Q: What does r²SCAN give for monoclinic MgNb₂Rh₃Bi₃ (space group Cc, monoclinic)?
A: The mh at 7° to [001] is 1.1 m₀, the mh* along b is 5.7 m₀ and the m* of holes at 7° from the normal to (100) is 7.7 m₀.